r2SCAN+rVV10 gives the reaction [C5H14NSi]* + Hf(MeCp)2Me(OMe) → Me* + [C5H14NSi]Hf(MeCp)2(OMe)* (Hf(MeCp)2Me(OMe) = methoxo(methyl)bis(methylcyclopentadienyl)hafnium) at a full inhibitor layer of (dimethylamino)trimethylsilane (bound by SiMe3(NMe2) → SiC5H14N* + ½ H2; 1.9 per nm²) on bare Ru(0001) (1.57 nm² cell) (remark: not checked against measurements) an adsorbed-product state energy with respect to the isolated reactants of 0.37 eV.